At the r2SCAN meta-GGA level, Al substituting for Ir at the Σ3 (111)[1-10] symmetric tilt grain boundary in IrAl with the CsCl structure (most stable site, one antisite atom per 0.62 nm²) shows a shortest Al-Ir distance from the antisite atom of 2.40 Å, a shortest Al-Al distance from the antisite atom of 2.61 Å, a Bader charge of the Al antisite atom of 1.70 e and a Voronoi volume of the Al antisite atom of 15.3 Å³.